Simulation summary

* Cu3O14P4 in P-1: r2SCAN P–O nearest-neighbor distance 1.49 Å, Cu–O nearest-neighbor distance 1.83 Å
* C8H12CdN6S4 in P2_1/c: r²SCAN+rVV10 occupation n_4d per Cd atom 10, cadmium 4d band centre (filled states only, valence band top at zero) -7.12 eV, occupation n_2p per C atom 2.5, carbon 2p band centre (filled states only, valence band top at zero) -4.76 eV, occupation n_2p per N atom 3.6, nitrogen 2p band centre (filled states only, valence band top at zero) -4.39 eV
* Ir4SnTiZn2 in P4/mmm: r2SCAN C11 345 GPa, C12 141 GPa, C13 222 GPa, C33 244 GPa, C44 118 GPa, C66 111 GPa
* ZrV2Ni4As4 in Pm: r2SCAN formation enthalpy -0.60 eV/atom
* Ca6IrMg2 in Fm-3m: r2SCAN C11 33.9 GPa, C12 17.5 GPa, C44 15.2 GPa
* BrInO3Ra2 in P4/nmm: r²SCAN shifted to the HSE06 gap energy at which direct absorption first reaches 1 per micrometre 3.40 eV, computed E_onset − E_g 0.54 eV, energy at which direct absorption first reaches 10 per micrometre 4.15 eV, coefficient of direct absorption for 589 nm light 0.00 per μm, theoretical maximum power conversion efficiency of a 0.5 μm thick solar cell from direct absorption 1.4 %
* Ga2Sc2Zn in P4/mbm: r2SCAN mean net atomic charge of Sc from Bader analysis 1.47 e, mean net atomic charge of Zn from Bader analysis -0.58 e, mean net atomic charge of Ga from Bader analysis -1.18 e
* O6ReSb in P2_1/m: r2SCAN electron effective mass 1.70 mₑ